Simulation summary

| crystal | space group | case | theory | remark | principal ²⁷Al hyperfine value (smallest in size) [MHz] | principal ²⁷Al hyperfine value (middle in size) [MHz] | principal ²⁷Al hyperfine value (largest in size) [MHz] |
|---|---|---|---|---|---|---|---|
| wurtzite AlN | P63mc | Ti on Al's site next to interstitial H, charge -2, spin 1, about Cs symmetry, nucleus: Al with 4 N at 1.80 to 1.91 Å, 3.15 Å from the atom with the most spin, mean of 2 alike | HSE | the isotropic part lacks core polarization | 12.6 | 12.7 | 14.9 |
| corundum (Al2O3) | - | Zr–La complex (ZrAl–LaAl), charge -1, spin 1, about C1 symmetry, nucleus: Al with 6 O at 1.85 to 2.01 Å, 3.47 Å from the atom with the most spin | HSE | the isotropic part lacks core polarization | 7.78 | 7.89 | 9.73 |